Calculated properties

With r2SCAN+rVV10, we obtain for Ti5Rh3 in P4/mmm (remark: doubtful: it includes the strain energy of another functional's geometry) a formation energy from the elements of -0.70 eV/atom. With r2SCAN+D3(BJ), we obtain for Ag2Ga2S3Te in P3m1, No. 156 a formation energy from the elements of -0.13 eV/atom. Calculations on In2Al5P3Sb4 in R3m, No. 160 with r2SCAN+D3(BJ) yield a formation energy from the elements of -0.30 eV/atom. With SevenNet-l3i5 (machine-learned potential), we obtain for Mo2Co3Cu in R-3m a formation energy from the elements of 0.05 eV/atom.